Simulation summary

Task: estimate the DFT (PBEsol) result for P42/nmc-phase HfO2 whose cation sites are 6.25% Y and whose anion sites are 3.12% F (stress-free, Hf30Y2O62F2 SQS supercell, one configuration) (remark: not checked against measurements; the tetragonal cell is distorted, and is tetragonal only on average; the cell is held, and may deform if free).
Answer: mean optical permittivity 5.02

Task: estimate the PBE0-D3(BJ)//ωB97X-D3(BJ) result for the gas-phase dissociative electron attachment e⁻ + Si(OH)3(OMe) → Si(OH)2(OMe) + OH⁻ (remark: not checked against measurements).
Answer: thermochemical threshold energy at 0 K 4.05 eV

Q: What does HSE06+rVV10 on r²SCAN+rVV10 geometries give for Li adatom on free-standing graphene with a 21.8° tilt grain boundary of pentagon-heptagon pairs (remark: not checked against measurements)?
A: The barrier to pass through the sheet from where it lands is 3.43 eV.

Q: What does r²SCAN on HSE06 geometries give for the vacancy-nitrogen pair (Va_Mg–N_O) in magnesium oxide (MgO) in Fm-3m (charge -2, spin 1/2, about C4v symmetry, nucleus: O with 6 Mg at 2.07 to 2.13 Å, 3.01 Å from the atom with the most spin, mean of 4 alike)?
A: The quadrupole coupling eQVzz/h of ¹⁷O is 0.36 MHz and the net spin on the atom (in its Voronoi cell) is -0.002 electrons.

Q: What does LAK on r²SCAN geometries give for a Zn atom (neighbours O at 1.82, 1.91, 1.99 and 2.25 Å; nearest metal Zn at 2.88 Å; 2.77 Å from the defect) at interstitial H (charge +1; as a hydroxyl; nearest metals Zn at 2.6 Å, In at 2.7 Å, Zn at 2.8 Å, In at 2.9 Å and In at 3.2 Å) in indium zinc oxide (amorphous, 5 In per 1 Zn) (remark: such values missed their lab check; a learned potential made the glass)?
A: The quadrupole coupling C_Q of ⁶⁷Zn is -38.5 MHz and the field-gradient asymmetry η is 0.87.

Task: estimate the DFT (PBEsol) result for a single Cu adatom on uncoated GaAs(110) (remark: the same calculation in r2SCAN+rVV10 missed its lab check on metal adatoms; the adatom is metastable, as it's lower once it enters or rearranges the surface).
Answer: adsorption energy from the free atom (negative if bound) -2.516 eV

Q: What does r²SCAN+rVV10 on rescaled r²SCAN geometries give for F trapped at a vacancy of Co in CoSi in P213 (F next to 1 Si, including the vacancy's formation, F taken from F2 gas, removed Co referred to the pure element) (remark: not checked against measurements)?
A: The solution energy (without zero-point energy) is 1.18 eV and the solution energy (with zero-point energy from r2SCAN) is 1.20 eV.

Task: estimate the B2GP-PLYP-D3(BJ)//ωB97X-D3(BJ) result for the gas-phase dissociative ionization e⁻ + ZnEt2(PMe3) → ZnEt2 + PMe3⁺ + 2 e⁻ (remark: not checked against measurements).
Answer: thermochemical threshold energy at 0 K 8.06 eV

Task: estimate the PBEsol on HSE06 geometries result for interstitial C next to interstitial H in diamond cubic Si in Fd-3m (charge 0, spin 1/2, about C1 symmetry, nucleus: C with 1 H at 1.10 Å and 3 Si at 1.84 to 1.91 Å, part of the defect, 1.84 Å from the atom with the most spin) (remark: rough, as it's sensitive to the k-mesh).
Answer: isotropic ¹³C hyperfine coupling a 3.38 MHz and axial ¹³C hyperfine coupling b (A∥ = a + 2b) 1.30 MHz

Task: estimate the DFT (r2SCAN) result for an O atom (bonded to 1 In, 1 Ga and 2 Zn; 3.51 Å from the defect) at interstitial H (charge -1; as a hydroxyl; nearest metals Zn at 2.2 Å, Zn at 2.3 Å, Ga at 2.4 Å, In at 2.7 Å and In at 3.0 Å) in am-InGaZnO4 (remark: not checked against measurements; a learned potential made the glass; it may ionize in a larger cell; metals trap two of the electrons, and in HSE06 such forms are almost never as stable as charge +1; includes a lasting rearrangement of the glass; without the cell's charged background, about 0.2 eV higher per unit of positive charge; with the core hole its sign may differ).
Answer: initial-state O 1s binding-energy shift (relative to its element's mean in the defect-free film) -0.18 eV and initial-state O 1s binding-energy shift (relative to the same atom without the defect) 0.08 eV

Q: What does ωB97X-D3(BJ) give for gaseous CoCp(CO)2⁺ (doublet, cation of: dicarbonyl(cyclopentadienyl)cobalt)?
A: The zero-point energy is 2.792 eV.

Q: What does transition-state theory on HSE06-D3(BJ)//r²SCAN+rVV10 give for the reaction O-H* + Ru(tmm)(CO)3 → O-Ru(CO)3(tmm·H)* (Ru(tmm)(CO)3 = tricarbonyl(trimethylenemethane)ruthenium) at a full inhibitor layer of butanethiol (bound by BuSH + OH* → C4H9S* + H2O; 3.0 per nm²), less one molecule per cell, on hydroxylated monoclinic ZrO2(-111), with 4.5 bridging OH per nm² (1.33 nm² cell, gas at 10 Pa) (remark: not checked against measurements; an unconfirmed saddle; other bonds change too; the product can fall back, so it assumes a further step that takes 1 s; with estimated vibrations)?
A: The log10 of the net rate per site in s⁻¹, ignoring competing reactions (150 °C) is -11.1, the log10 of the net rate per site in s⁻¹, ignoring competing reactions (250 °C) is -11.6 and the log10 of the net rate per site in s⁻¹, ignoring competing reactions (350 °C) is -11.9.

Task: estimate the rev-vdW-DF2 result for the reaction CH3CH* → CH3C* + H* on Co/Si-terminated CoSi2(110) (remark: a much lower path may exist).
Answer: C-H distance in the transition state (breaking bond) 1.63 Å, magnitude of the transition state's imaginary frequency (rigid slab) 604 cm-1, net Bader charge on the adsorbate in the transition state -1.26 e and zero-point correction to the forward barrier -0.15 eV

Q: What does HSE06 on r²SCAN geometries give for an In atom (bonded to 6 O at 2.06 to 2.35 Å) in indium gallium oxide (amorphous, 2 In per 1 Ga) (defect-free, melt-quenched sample 2) (remark: such values missed their lab check, which had only other elements; a learned potential made the glass)?
A: The quadrupole coupling C_Q of ¹¹⁵In is 116 MHz.

Q: What does ωB97M-V//ωB97X-D3(BJ) give for the dissociation of gaseous Mo(CO)(N2) into Mo(CO) and N2 (remark: not checked against measurements; a ground state's spin is unsure)?
A: The bond dissociation energy at 0 K is 0.67 eV.

Q: What does PBE0-D3(BJ)//ωB97X-D3(BJ) give for gaseous MoHF2⁻ (quintet, anion of: difluorohydridomolybdenum)?
A: The electronic energy of the triplet relative to the quintet is 0.54 eV.